Compound, Space group, System, Theory, Remark, Result, measured
NbOI₂, C2, "free-standing 2D crystal, 3 layers", r2SCAN+rVV10, -, electron affinity χ 4.41 eV, -
Al₂NiCo, P4/mmm, "(110) slab, 4.1 Å film", GGA-PBE, -, E_surf 1.88 J m⁻², -
ordered CuIn₀.₅Al₀.₅O₂, R-3m, "substitutional zinc on the aluminum site, 1 in 4", r²SCAN, -, a-axis lattice constant 3.109 angstrom; c 34.56 angstrom; average distance from the dopant site to its 6 nearest neighbors 2.142 angstrom; change in average atomic volume 2.244 %, -
NiAs-type NiTe, -, -, GGA-PBEsol, -, a-axis lattice constant 3.973 angstrom; c 5.174 angstrom, "a = 3.957, c = 5.354 Å (NiAs type)"
Ge2Se3S, P1, -, r²SCAN, -, theoretical electronic band gap 1.92 eV, -
TaTiSi₂, P-6m2, -, PET-OMAD-S (machine-learned potential), -, bulk modulus B0 162 GPa, -
HgSnNP, P3m1, -, GGA-PBE, -, volume per atom 21.9 A^3/atom, -
Si₃GeSn₂, P3m1, "neutral antisite silicon on the germanium sublattice, 24-atom cell", revTPSS, -, DOS near EF (about ±0.4 eV) 0.091 states/eV per atom, -
ordered Al₂Hf₀.₅Zr₀.₅O₅, Amm2, -, r²SCAN, -, hole eff. mass (directional harmonic avg.) 1.140 mₑ, -
ordered ZnSe₀.₈Te₀.₂, R3m, -, PET-OMat-S (machine-learned potential), -, bulk modulus B0 52 GPa, -
ScSbSeTe₂, R3m, "free-standing 2D crystal, 3 layers", PBE+D3(BJ), -, cleavage energy Ecl 0.81 J m⁻², -
ordered Al₀.₅In₀.₅N, R3m, "neutral indium vacancy defect, 28-atom cell", GGA-PBEsol, doubtful, theoretical largest Eg near the Fermi energy 0.493 eV, "Al0.5In0.5N (alloy, wurtzite, P63mc): optical gap = 2.56 eV (film, sputtered on sapphire, degenerate n-type 10^20-10^21 cm-3, Burstein-Moss shifted)"
Ti₂TaHfGe₄Si₄, C222, -, PET-MAD-S 1.6 (machine-learned potential), -, formation enthalpy -0.41 eV per atom, -
wolframite-type WMgO₄, P2/c, "(001) slab, 4.9 Å film", HSE06@PBE, -, theoretical smallest valence-to-conduction band gap at the same k-point 6.318 eV, "bulk WMgO4 (wolframite, P2/c): band gap = 4.06 eV (direct, optical absorption)"
AlInNSb, P3m1, "(11-20) slab, 3.9 Å film", GGA-PBEsol, -, IP 5.14 eV, -
NbTaAgLiO₆, C2, "neutral niobium self-interstitial, 30-atom cell", GGA-PBE, -, maximum atomic displacement in the host lattice 0.546 angstrom, -
Ge₂Si₄C, Cm, "substitutional gallium on the germanium site (next to 2 Ge and 2 Si), 12.5% Ga", LDA, -, DOS near EF (about ±0.4 eV) 0.095 states/eV per atom, -
GaIn₂P₃, P3m1, "substitutional germanium on the indium site (site 2 of 2), 1 in 8", GGA-PBEsol, -, substitution energy E_sub 0.93 eV, -
Zr₄Hf₄C₃N₅, P1, "neutral carbon vacancy defect (next to 3 Hf and 3 Zr), 32-atom cell", GGA-PBE, -, DOS near EF (about ±0.4 eV) 0.264 states/eV per atom, -
ordered Ge₀.₅Si₀.₅O₂, I4₁md, "(110) slab, 4.3 Å film", GGA-PBEsol, -, IP 8.69 eV, -
BiSbSTe₂, C2/m, "(010) slab, 8.4 Å film", GGA-PBE, -, IP 4.98 eV, -
WMo2TaN4, P-6m2, "Mn substituting for Mo, 1 in 8", r²SCAN, -, a-axis lattice constant 2.874 angstrom; c 11.46 angstrom; average distance from the dopant site to its 6 nearest neighbors 2.251 angstrom; change in average atomic volume 0.104 %, -
BiSbTe₄, C2/m, "(010) slab, 9.2 Å film", GGA-PBEsol, doubtful: the gap is so narrow that the bands may be crossed or inverted, theoretical smallest valence-to-conduction band gap at the same k-point 0.103 eV, -
SnGeSiN₄, Cc, -, PET-OMAD-S (machine-learned potential), -, Debye temperature from elastic wave velocities 530.2 K, -
CuLaOSe, P4/nmm, -, GGA-PBE, -, formation enthalpy -2.00 eV per atom, -
zinc-blende AlP, -, "(110) slab, 7.7 Å film", LDA, -, IP 5.92 eV, -
Co, Fm-3m, "neutral cobalt self-interstitial, 27-atom cell", GGA-PBEsol, doubtful, DOS near EF (about ±0.4 eV) 1.107 states/eV per atom; net magnetic moment of the simulation cell (spin only) 43.28 μ_B, -
As₂Se₃, -, free-standing 2D crystal, LDA, -, theoretical largest Eg near the Fermi energy 0.721 eV; theoretical occupied-unoccupied gap 0.721 eV, -
HgGeBr₃Cl₃, -, free-standing 2D crystal, HSE06@PBE, doubtful, electron affinity χ 4.77 eV, -
tetragonal scheelite BiVO4, I41/a, -, LDA, -, theoretical largest Eg near the Fermi energy 2.073 eV; theoretical occupied-unoccupied gap 2.073 eV, -
TiSe₂, -, "substitutional antimony on the titanium site in a sheet, under +3% of biaxial strain in its plane, 25% Sb", WC, -, DOS near EF (about ±0.4 eV) 0.358 states/eV per atom, -
Ta3Al5, Pmmm, "Sn substituting for Al (site 1 of 4), 5% Sn", GGA-PBE, -, DOS near EF (about ±0.4 eV) 0.504 states/eV per atom, -